First-principles data

LiLa<sub>2</sub>CuO<sub>2</sub>S<sub>2</sub> (P-4m2) was studied in SevenNet-l3i5 (machine-learned potential), where its single-crystal elastic constant C44 equals 32.08 GPa, its VRH Poisson's ratio equals 0.298, its longitudinal wave velocity of the polycrystalline aggregate equals 4.838 km s⁻¹, its transverse elastic wave velocity in the polycrystal equals 2.594 km s⁻¹ and its elastic-constant Debye temperature T<sub>D</sub> equals 334.0 K.

Au<sub>7</sub>Cu (Cmmm) was studied in PET-MAD-S 1.6 (machine-learned potential) (remark: doubtful: it relaxed to a cell whose proportions differ from the given one's by over 8%), where its volume per atom equals 17 Å^3/atom.

Within DD-r²SCANH, Cs<sub>2</sub>LiCoC<sub>6</sub>N<sub>6</sub> (Fm-3m) is found to have a calculated lowest direct bandgap of 9.428 eV.

Within r²SCAN+D4, tetragonal CHN (under 4 GPa pressure) is found to have a volume per atom of 10 Å^3/atom.

ReSTe (F-43m) (+2% equibiaxial strain in (111)) was studied in HSE, where its calculated bandgap energy equals 0.3 eV.

Ti<sub>5</sub>Fe<sub>4</sub>Au (P4/mmm) was studied in GGA-PBEsol, where its single-crystal elastic constant C33 equals 290.6 GPa, its single-crystal elastic constant C44 equals 72.69 GPa, its VRH Poisson's ratio equals 0.322, its longitudinal wave velocity of the polycrystalline aggregate equals 6.002 km s⁻¹, its transverse elastic wave velocity in the polycrystal equals 3.076 km s⁻¹ and its elastic-constant Debye temperature T<sub>D</sub> equals 433.8 K.

Hf<sub>5</sub>Ir (C2/m) was studied in LDA, where its near-Fermi-level density of states (DOS, window half-width ≈ 0.2 eV) equals 1.052 states/eV per atom.

Within r²SCAN, Ag<sub>3</sub>Cd<sub>2</sub>BiO<sub>6</sub> (C2/m) is found to have a compression modulus of 103 GPa.

Lu3InC (Pm-3m) was studied in BLYP, where its calculated bandgap energy equals 0.0 eV.

RuCuCo<sub>2</sub>Al<sub>4</sub> (I4/mmm) was studied in HSE, where its lowest optical phonon frequency at Γ (imaginary shown as negative) equals 140.9 1/cm.

Within HSE, Pt2AuSn4 (R-3m) is found to have a near-Fermi-level density of states (DOS, window half-width ≈ 0.2 eV) of 0.269 states/eV per atom.

m-zirconium oxide (+1.5% shear, axes [010] and [100]) was studied in GGA-PBEsol, where its E<sub>strained</sub> − E<sub>unstrained</sub> equals 1.068 meV/atom and its τ<sub>shear</sub> equals 1.966 GPa.